Calculated properties

V<sub>2</sub>Co<sub>3</sub>O<sub>8</sub> (P-1); OFR2 (remark: doubtful: it includes the strain energy of another functional's geometry); heat of formation: -1.71 eV per atom